Simulation summary

Task: estimate the r2SCAN shifted to the HSE06 gap result for CdO (cadmium oxide) (P6₃/m, hexagonal).
Answer: calculated excess of the optical onset over the energy gap 0.02 eV, E_onset (direct absorption, α = 10/μm) 2.12 eV, direct absorption coefficient at 589 nm 9.9 per μm and limiting efficiency of a 0.5-micrometre-thick solar cell based on the direct absorption spectrum 31.2 %

Q: What does r²SCAN give for ThPS (P4/nmm, tetragonal)?
A: The number of electrons in occupied 6d states per Th atom is 2.4, the number of electrons in occupied 5f states per Th atom is 0.7, the occupied Th 5f band centre relative to EF is -2.88 eV, the number of electrons in occupied 3p states per P atom is 3.4, the occupied P 3p band centre relative to EF is -3.46 eV and the number of electrons in occupied 3p states per S atom is 4.5.

Task: estimate the r²SCAN result for W₃NiIr₄ (I4/mmm, tetragonal).
Answer: average volume per atom 14.3 Å^3/atom

Q: What does r²SCAN give for ScCrFe (C2/m, monoclinic)?
A: The number of electrons in occupied 3d states per Sc atom is 1.9, the occupied Sc 3d band centre relative to EF is -1.45 eV, the number of electrons in occupied 3d states per Cr atom is 5.1, the occupied Cr 3d band centre relative to EF is -2.04 eV, the number of electrons in occupied 3d states per Fe atom is 6.7 and the occupied Fe 3d band centre relative to EF is -2.35 eV.

Q: What does r²SCAN give for LuV₆Sn₆ (P6/mmm, hexagonal)?
A: The density of states at the Fermi level is 0.30 per eV per atom.

Task: estimate the r²SCAN result for BaSr₂MoN₄ (Pmn2₁, orthorhombic).
Answer: Sr NQCC (absolute value) 29.9 MHz, Sr NQR frequency ν_NQR (highest line) 4.96 MHz, main component Vzz of the EFG tensor at Mo 6.61 ×10²¹ V/m², quadrupole asymmetry parameter for molybdenum 0.33, Mo NQCC (absolute value) 3.52 MHz and Mo NQR frequency ν_NQR (highest line) 1.03 MHz

Q: What does r2SCAN+rVV10 give for CrSnSe3 (R-3)?
A: The average volume per atom is 23.9 Å^3/atom.

Q: What does r²SCAN give for Na₂Sm₂Ti₃O₁₀ (I4/mmm, tetragonal)?
A: The average Bader charge of Na is 0.89 e, the average Bader charge of Sm is 2.23 e, the average Bader charge of Ti is 2.31 e and the average Bader charge of O is -1.32 e.

Q: What does r²SCAN give for LiAmSiO₄ (P2₁/c, monoclinic)?
A: The main component Vzz of the EFG tensor at Li is -0.184 ×10²¹ V/m², the quadrupole asymmetry parameter for lithium is 0.27, the Li NQCC (absolute value) is 0.178 MHz, the Li NQR frequency ν_NQR (highest line) is 0.090 MHz, the main component Vzz of the EFG tensor at Si is 2.01 ×10²¹ V/m² and the quadrupole asymmetry parameter for silicon is 0.38.

Q: What does r2SCAN+rVV10 give for GdFe(CN)₆·4H₂O (Cmcm, orthorhombic)?
A: The K/G is 3.14, the longitudinal sound velocity is 4.78 km/s, the shear-wave speed cs is 2.26 km/s, the Debye velocity is 2.55 km/s, the Debye temp. is 331 K and the lower limit of lattice thermal conductivity is 0.99 W/(m K).

Task: estimate the r2SCAN+U result for NaPbMoF₆ (P3̄1c, trigonal).
Answer: electron mass m* in the basal (ab) plane 1.1 m0 and me* along c 0.83 m0

Q: What does r²SCAN give for MoNi₃Pd₃ (P6₃/m, hexagonal)?
A: The average Bader charge of Mo is 0.90 e, the average Bader charge of Ni is -0.06 e and the average Bader charge of Pd is -0.24 e.

Task: estimate the r²SCAN result for InZr₄N₃ (P6₃/mmc, hexagonal).
Answer: imaginary part of the interband dielectric function at 3 eV 8.3 and imaginary part of the interband dielectric function at 5 eV 7.4

Q: What does r²SCAN give for ZrNbNiSi₂ (C2/m, monoclinic)?
A: The C44 is 122 GPa, the C55 is 110 GPa, the C66 is 121 GPa, the C15 is 1.8 GPa, the C25 is 0.5 GPa and the C35 is 0.8 GPa.

Q: What does r²SCAN give for BaAgAu₄In₂ (R3̄m, rhombohedral)?
A: The number of electrons in occupied 5s states per In atom is 1.5, the occupied In 5s band centre relative to EF is -5.54 eV, the number of electrons in occupied 5p states per In atom is 2.4 and the occupied In 5p band centre relative to EF is -3.30 eV.

Q: What does r²SCAN give for Y₂AuGa (Amm2, orthorhombic)?
A: The calculated bandgap is 0.00 eV.